compound  symmetry  theory  remark  result
Zn2SO  P-4m2, no. 115  PBE  -  shear modulus (Hill average) 35.49 GPa; Young's modulus (Hill average) 94.34 GPa; energy of mixing from ZnO and ZnS in the F-43m structure 94.59 meV/atom; Poisson's ratio (Hill average) 0.329; longitudinal speed of sound in a polycrystal 5.469 km/s; transverse speed of sound in a polycrystal 2.760 km/s
Hg3SI  Pm-3m, no. 221  PET-OMAD-S (machine-learned potential)  -  shear modulus (Hill average) 0.88 GPa; Young's modulus (Hill average) 2.63 GPa; elastic constant C11 30.94 GPa; elastic constant C12 30.58 GPa; elastic constant C44 2.16 GPa
NbTiSi4  P2_1/m, no. 11  SevenNet-0 (machine-learned potential)  -  shear modulus (Hill average) 43.86 GPa; Young's modulus (Hill average) 119.7 GPa; Poisson's ratio (Hill average) 0.364; longitudinal speed of sound in a polycrystal 6.584 km/s; transverse speed of sound in a polycrystal 3.040 km/s; elastic Debye temperature 415.7 K
AlIn2As2Sb  Imm2, no. 44  PBE  doubtful  shear modulus (Hill average) 26.35 GPa; Young's modulus (Hill average) 67.28 GPa; Poisson's ratio (Hill average) 0.277; Vickers hardness (empirical estimate) 3.979 GPa; longitudinal speed of sound in a polycrystal 4.148 km/s; transverse speed of sound in a polycrystal 2.305 km/s